First-principles data

Calculations on ZnInGaSnN4 in Pm with r2SCANh yield a calculated electronic band gap of 0.52 eV. With DFT (PBEsol), we obtain for PtCu2Al in P4/mmm a DOS within ~0.4 eV of EF of 0.356 states/eV per atom. Calculations on IrCu in I41/amd (lattice parameters set to IrRh values) with DFT (PBEsol) yield an ab-plane electron-phonon resistivity at room temperature of 23.83 μΩ-cm, a phonon-limited resistivity along the c axis at room temperature of 31.68 μΩ-cm, an electron-phonon coupling constant λ of 0.421 and an electronic mean free path ℓ at room temperature of 3.951 nm. Calculations on AuGa in Pnma with TPSS (remark: doubtful: it includes the strain energy of another functional's geometry) yield an enthalpy of formation of -0.21 eV/atom. Calculations on Sn6S2Se3Te in C2/m (lattice parameters set to Pb6S2Se3Te values) with HISS+SOC yield a calculated electronic band gap of 0.00 eV. With optB88-vdW, we obtain for CaLa2Cu in R-3m a DOS within ~0.2 eV of EF of 1.493 states/eV per atom and a mean magnitude of the group velocity on the Fermi surface of 1.825 10⁵ m/s. Calculations on In4Se3S in R3m (+1% [11-20] uniaxial strain) with HSE06+D3(BJ) yield a calculated Eg (direct) of 1.177 eV, an elastic strain energy of 0.538 meV/atom and a stress along the uniaxial loading direction (positive for tension) of 0.626 GPa. Calculations on ScCuTe2 in R3m with MACE-MPA-0 (machine-learned potential) yield an enthalpy of formation of -0.84 eV/atom. With PET-OMat-S (machine-learned potential), we obtain for CsInTe2 in I-4m2 (remark: without LO-TO splitting) an ω_max(Γ) of 171 1/cm. Calculations on LaCoPoO6 in P312 (ε_biax = +3% in the (0001) plane) with DFT (PBEsol) yield an elastic strain energy of 17.62 meV/atom and a mean in-plane stress (negative in compression) of 6.867 GPa. With DFT (PBEsol), we obtain for Ba2MgIn3 in Cm (ε_biax = -0.75% in the (001) plane) a volume of 31.3 Å³ per atom. With SCAN+rVV10, we obtain for SbS2 in C2 (lattice parameters set to AsS2 values) a calculated electronic band gap of 0.81 eV. With HSE06 hybrid DFT, we obtain for Ta2Ir in I4/mmm a DOS within ~0.2 eV of EF of 0.675 states/eV per atom and a mean magnitude of the group velocity on the Fermi surface of 6.321 10⁵ m/s. With OFR2, we obtain for Y2PdTe in R3m a volume of 26.6 Å³ per atom. With PBE0, we obtain for Ba2MnTeO6 in Fm-3m (+1.5% biaxial strain in the (001) plane) (remark: not the ground state; without LO-TO splitting) an ω_max(Γ) of 712 1/cm. Calculations on Nb3Mo2Ru in P4/mmm with HISS yield a volume of 16.1 Å³ per atom.